Calculations on the (101) orthorhombic LiCoP surface [Pnma] (no spin) with r²SCAN yield a WF of 3.45 eV.
With r2SCAN+rVV10, we obtain for InMoAs22Te12Se24 [Pm] an incompressibility of 27 GPa.